niobium dihydride/gallium nitride (10-10) metal-semiconductor junction by r²SCAN with HSE06 band edges (remark: this method failed its lab check) → electron injection barrier 0.18 eV, hole injection barrier 2.97 eV